First-principles data

Compound & Space group & Case & Theory & Remark & Result & experimental value \\
\hline
orthorhombic magnesium metasilicate perovskite & - & - & WC & doubtful: it includes the strain energy of another functional's geometry & formation energy -2.8 eV/atom & formation enthalpy -1445.1 kJ/mol (perovskite (orthorhombic), 298 K) \\
ordered Sn₀.₁Si₀.₉ & Imm2 & - & mBJ & - & hole mass (harmonic mean over directions) 0.315 m_e & - \\
Al₄Ga₃As₇ & R3m & applied [11̄00]–[0001] shear of +1.5% & PET-MAD-S 1.6 (machine-learned potential) & - & energy relative to the unstrained cell 0.590 meV/atom; shear stress 0.547 GPa & - \\
TiPt₂S₂Se₄ & - & 2D form, uniaxially strained by +1% along a shortest lattice vector & SCAN & - & hole mass (harmonic mean over directions) 0.380 m_e & - \\
TaHf₂S₄Se₂ & P3̄m1 & - & DFT-LDA & doubtful: it includes the strain energy of another functional's geometry & formation energy -1.4 eV/atom & - \\
Zr₂VN & P6₃/mmc & constrained to the Zr₂AlN lattice & GGA-PBEsol & - & density of states within about 0.2 eV of the Fermi level 0.952 states/eV per atom; spin polarisation near the Fermi level 28.17 %; largest spin moment on one atom 1.282 μB & - \\
Mg₂Bi & Fm3̄m & - & GGA-PBE & without LO-TO splitting & highest zone-center phonon 148 cm-1 & - \\
wurtzite GaP & P63mc & -1% biaxial strain in the (10-10) plane & GFN1-xTB (tight binding) & - & lowest optical phonon at the zone centre (negative if imaginary) 70.11 cm⁻¹ & - \\
MoCoCuAl₆ & I4mm & - & GGA-PBE & - & density of states within about 0.2 eV of the Fermi level 0.448 states/eV per atom & - \\
ordered Hf₀.₅Zr₀.₅Se₁.₅Te₀.₅ & - & 2D form, biaxial strain ε∥ = +1% & GGA-PBEsol & - & mean distance to the nearest neighbour 2.694 Å; height between the outermost atoms 3.380 Å; shortest distance from Hf to its first shell of neighbours 2.638 Å; longest distance from Hf to its first shell of neighbours 2.891 Å & - \\
ordered Hf₀.₅Zr₀.₅S₂ & P4̄m2 & - & GGA-PBE & - & volume 21 Å³/atom & - \\
rock-salt PbTe & Fm-3m & -1.5% biaxial strain in the (110) plane, other dimensions held & PBE0@PBE & - & calculated smallest direct gap 1.566 eV & unstrained PbTe (rocksalt, Fm-3m): smallest direct gap 0.32 eV (300 K, direct) \\
Ag₃Bi₂ScSe₆ & P3̄m1 & - & r²SCAN & - & density 7.301 g/cm³; mean distance to the nearest neighbour 2.854 Å; lattice constant a 4.086 Å; lattice constant c 19.83 Å; mean distance from the Sc site to its 6 nearest neighbours 2.772 Å & - \\
SnBr4 & P21/c & +2.25% shear strain between [010] and [001] & r²SCAN+D3(BJ) & - & mean distance to the nearest neighbour 2.455 Å; shortest distance from Sn to its first shell of neighbours 2.451 Å; longest distance from Sn to its first shell of neighbours 2.458 Å & - \\
Na₂CrO₂F & P3̄m1 & - & r²SCAN & - & magnetic moment 0.5 μB/atom & - \\
TaNbO₅ & Cmcm & at 4 GPa & GGA-PBE & - & calculated smallest direct gap 1.616 eV & - \\